Simulation summary

crystal, symmetry, system, theory, remark, volume [A^3/atom]
Ca₃NiRhO₆, "R3̄c, #167", -, PBE+U, -, 12.2
BaSrCoNiO₅, "Pmmm, #47", at 6 GPa, PBE+U, doubtful: the cell isn't fully relaxed, 12.5